Computed values

polar orthorhombic (Pca21) HfO2 with Gd on 6.25% of the cation sites and Nb on 6.25% of the cation sites, stress-free, one quasi-random Hf28Gd2Nb2O64 cell by r2SCAN+rVV10 (remark: not checked against measurements) => direction-averaged optical permittivity 4.83